Computed values

Task: estimate the PBE result for Al8 Ba1 Sr1 (Cmmm, no. 65) (uniaxial strain ε = -1.6% along [100]).
Answer: lowest zone-centre optic mode frequency (negative when imaginary) 74.36 cm⁻¹

Task: estimate the PBE result for B1 In1 Sb2 (P-4m2, no. 115) (-1% (001) biaxial strain).
Answer: lowest zone-centre optic mode frequency (negative when imaginary) 40.40 cm⁻¹

Task: estimate the PBE result for C2 Nb1 Ta1 (P-3m1, no. 164).
Answer: lowest zone-centre optic mode frequency (negative when imaginary) 81.89 cm⁻¹

Q: What does PET-OMat-S+D3(BJ) (machine-learned potential) give for In<sub>2</sub>S<sub>3</sub> (indium sulfide) (R-3m, no. 166) (+0.75% (0001) biaxial strain)?
A: The lowest zone-centre optic mode frequency (negative when imaginary) is -92.47 cm⁻¹.

Task: estimate the CHGNet 0.3.0 (machine-learned potential) result for As1 Ga2 P1 (P3m1, no. 156) (under 3 GPa).
Answer: lowest zone-centre optic mode frequency (negative when imaginary) 63.10 cm⁻¹

Q: What does PBEsol give for rutile titanium dioxide (uniaxial strain ε = +3% along [001])?
A: The lowest zone-centre optic mode frequency (negative when imaginary) is -110.0 cm⁻¹, the one-third of the trace of the high-frequency dielectric tensor is 8.178 and the zero-frequency electronic refractive index (directional average) is 2.860.
As measured, unstrained TiO2 (rutile, P42/mnm) has an electronic permittivity of 7.37 (weighted mean over directions) and a refractive index of 2.6 (single crystal, at 1000 nm).

Q: What does PET-OMat-S (machine-learned potential) give for Fe1 Ni1 Pt2 (P4/mmm, no. 123)?
A: The lowest zone-centre optic mode frequency (negative when imaginary) is 105.5 cm⁻¹.

Q: What does r²SCAN give for Mg1 O2 Zn1 (R-3m, no. 166) (uniaxial strain ε = -0.75% along [0001])?
A: The lowest zone-centre optic mode frequency (negative when imaginary) is 171.1 cm⁻¹ and the one-third of the trace of the high-frequency dielectric tensor is 3.703.